Simulation summary

## AlPt7 [Fm-3m, cubic], +3% [111] uniaxial strain
r2SCAN meta-GGA results
strain energy Es: 8.505 meV per atom
uniaxial stress (tension positive): 6.271 GPa

## NNbO2Pb [P4/mmm, tetragonal]
DFT (PBEsol) results
V/N: 13 Å³ per atom